Calculated properties

SnGe3Sb4 [P-3m1, trigonal]; DFT (PBE) (remark: doubtful: the cell and its end members may not have kept one structure); ΔH_mix relative to GeSb (P63/mmc) and SnSb (P63/mmc): 4.880 meV per atom
SnGeSb2 [P-3m1, trigonal]; PET-OMAD-S (machine-learned potential) (remark: doubtful: the cell and its end members may not have kept one structure); ΔH_mix relative to GeSb (P63/mmc) and SnSb (P63/mmc): 4.920 meV per atom